Compound & Symmetry & Case & Theory & Remark & Result \\
\hline
monoclinic Ag1 Bi1 O8 W2 & C2/m, No. 12 & Bi_i (q = 0) defect, 24-atom supercell & DFT (r2SCAN) & - & calculated widest gap near the Fermi level 1.641 eV; calculated gap between filled and empty levels 0.000 eV \\
2H-MoTe2 & P63/mmc, No. 194 & Ti_Mo defect, on 1 of 8 sublattice sites & DFT (LDA) & doubtful: it includes the strain energy of another functional's geometry & substitution energy -0.74 eV \\
cubic Cu5 Mg1 & F-43m, No. 216 & Vac_Cu (q = 0) defect (6-fold site), 48-atom cell, Cu-rich growth conditions & DFT (r2SCAN) & - & defect formation energy 0.92 eV \\
Be1 Ge1 N2 & - & film with its surfaces parallel to the (110) planes, film thickness ~7 Å, plane indexed on the ordered lattice, Mg replacing the outermost Be atoms & hybrid DFT (HSE06) & - & electron affinity 2.57 eV \\
tetragonal Rh2 Ta1 Zn1 & I4/mmm, No. 139 & (100) face, 4.1 Å slab & hybrid DFT (HSE06) & - & work function 4.59 eV \\
orthorhombic S3 Sr1 & Aea2, No. 41 & (010) face, 16.1 Å slab & DFT (LDA) & - & ionization potential 5.08 eV \\
orthorhombic Ge2 La5 Sn1 & Fmmm, No. 69 & Vac_Ge (q = 0) defect, 32-atom simulation cell, with respect to the elemental phases & DFT-PBEsol & doubtful: this method may have relaxed the cell to another structure than the given one & defect formation energy 2.81 eV \\
tetragonal Ca1 Sr3 Zn2 & P4/mmm, No. 123 & Vac_Ca (q = 0) defect, 24-atom supercell & DFT (r2SCAN) & - & mean outward shift of the defect site's first shell of neighbours -0.002 Å; largest shift of a host atom 0.027 Å \\
hexagonal K1 O2 Sc1 & P63/mmc, No. 194 & (11-20) face, 6.4 Å slab & SG4 & - & ionization potential 3.36 eV \\
orthorhombic Cd2 Hg2 Se1 Te3 & Pmm2, No. 25 & Br_Te defect (site 1 of 2), on 1 of 12 sublattice sites & vdW-DF3-opt2 & - & calculated gap between filled and empty levels 0.000 eV \\
orthorhombic Ni2 Pt1 Ru3 & Pmma, No. 51 & (100) face, 7.4 Å slab & hybrid DFT (HSE06) & - & work function 5.02 eV \\
monoclinic Hg1 S1 Se2 Zn2 & Cm, No. 8 & Sb_Se defect (next to 2 Hg and 2 Zn), on 1 of 12 sublattice sites & HSEsol & - & calculated gap between filled and empty levels 0.000 eV \\
anti-ThCr2Si2-type La2BiO2 & - & Hf_Bi defect, on 1 of 5 sublattice sites & rev-vdW-DF2 & doubtful: it includes the strain energy of another functional's geometry & substitution energy 3.78 eV \\
Al3GaSb4O16 & C2 & - & DFT (r2SCAN) & - & calculated band gap 2.59 eV \\
Cr3Si-type V3As & - & W_V defect, on 1 of 24 sublattice sites & PET-OMat-S (machine-learned potential) & - & substitution energy 0.80 eV \\
tetragonal Mg1 O2 Zn1 & P4/nmm, No. 129 & (100) face, 9.0 Å slab & hybrid DFT (HSE06) & - & surface energy 1.94 J/m² \\
ScNi4Ga & F-43m & Au substituting for Ni, 1 in 16 & WC & - & density of states within about 0.4 eV of the Fermi level 0.778 states/eV per atom \\
KN3 & R-3m & (10-10) surface, 10.7 Å film & LAK & - & electron affinity 1.48 eV \\
CaPd4Ga2Al & R-3m & (10-10) surface, 3.7 Å film & HSEsol & doubtful & density of states within about 0.2 eV of the Fermi level 0.276 states/eV per atom \\
AsSe2 & C2/m & sheet, 2 layers & HISS+SOC & - & calculated smallest direct gap 2.036 eV \\
rhombohedral Ag1 Cl6 Na2 Sc1 & R3, No. 146 & Cl_i (q = 0) defect, 30-atom supercell & DFT (r2SCAN) & - & net spin moment of the cell 1 μB; largest spin moment on one atom 0.284 μB \\
orthorhombic As1 In4 N2 Sb1 & Pmm2, No. 25 & Te_As defect, on 1 of 4 sublattice sites & hybrid DFT (HSE06) & doubtful: it includes the strain energy of another functional's geometry & substitution energy 0.20 eV \\
tetragonal O2 Si1 & I-42d, No. 122 & Bi_Si defect, on 1 of 16 sublattice sites & DFT-PBEsol & - & net spin moment of the cell 1 μB; largest spin moment on one atom 0.160 μB \\
tetragonal Al4 In1 Ir5 & P4/mmm, No. 123 & - & r2SCAN+SOC & - & density of states within about 0.2 eV of the Fermi level 0.233 states/eV per atom \\
monoclinic N6 Nb1 Ti3 Zr2 & Pm, No. 6 & - & DFT-PBEsol & - & density of states within about 0.4 eV of the Fermi level 0.388 states/eV per atom \\
tetragonal Cd1 Sn4 Te5 & I4, No. 79 & (110) face, 20.9 Å slab & DFT (r2SCAN) & doubtful: the gap is so narrow that the bands may be crossed or inverted & calculated band gap 0.04 eV \\
Cr2GaC MAX phase & - & - & DFT (LDA) & - & density of states within about 0.4 eV of the Fermi level 0.937 states/eV per atom \\
monoclinic Pt3 S8 Sn1 & P2/m, No. 10 & 2D sheet, 2 layers thick & HSE06+D3 & - & cleavage energy 0.30 J/m² \\
monoclinic Cu1 F2 O2 & C2/m, No. 12 & - & TASK & doubtful: the cells may be in different spin or electronic states, so their differences needn't come from the stated change & calculated widest gap near the Fermi level 1.209 eV; calculated gap between filled and empty levels 1.068 eV \\
monoclinic Cd2 Se3 Te1 Zn2 & Pm, No. 6 & - & DFT-PBEsol & - & calculated widest gap near the Fermi level 0.664 eV; calculated gap between filled and empty levels 0.664 eV \\
monoclinic Fe3 Mn2 Ni2 & C2/m, No. 12 & (100) face, 4.9 Å slab & DFT-PBEsol & not the ground state & density of states within about 0.2 eV of the Fermi level 1.471 states/eV per atom; spin polarisation near the Fermi level -4.80 %; largest spin moment on one atom 2.682 μB \\
BaCa2MgSe4 & Cmcm & Te substituting for Se (next to 4 Ca), 1 in 16 & hybrid DFT (HSE06) & - & calculated widest gap near the Fermi level 2.659 eV; calculated gap between filled and empty levels 2.659 eV \\